Calculated properties

rev-vdW-DF2//r2SCAN+rVV10 predicts that the removal of one surface atom as H2O(g) on fluorinated (110) face of rutile-phase GeO2 with, per square nanometer, 5.6 terminal and 5.6 bridging fluorine atoms and an additional 1.9 adsorbed HF (1.07 nm² surface cell) (remark: not checked against measurements; an upper bound; sensitive to the slab's thickness) has a removal energy (at the easiest site found, with any ligands taken from the surface) of 2.42 eV.

HSE06//r2SCAN+rVV10 predicts that the removal of one surface atom as H2O(g) on hydroxylated α-Al2O3(1-102), with 4.1 terminal OH and 4.1 bridging OH per nm², after adsorbing 4.9 HCl per nm² (1.22 nm² surface cell) (remark: not checked against measurements; an upper bound; the starting surface has a lower form) has a removal energy (at the easiest site found, with any ligands taken from the surface) of 0.90 eV.

r2SCAN+rVV10 gives the removal of one surface atom as GeCl4(g) on Ge(111) bearing one Cl per top Ge atom, following adsorption of 4.8 Cl per nm² (1.25 nm² surface cell) (remark: not checked against measurements; a rebuilt layer, which a real surface needn't reach; an upper bound) a removal energy (at the easiest site found, with any ligands taken from the surface) of 2.67 eV.

RPBE//r2SCAN+rVV10 gives the removal of one surface atom as MoF6(g) on 1L MoS2, fluorine-for-sulfur substitution, 8.6 atoms/nm² (1.40 nm² surface cell) (remark: not checked against measurements; a rebuilt layer, which a real surface needn't reach; an upper bound) a removal energy (at the easiest site found, with any ligands taken from the surface) of 6.76 eV.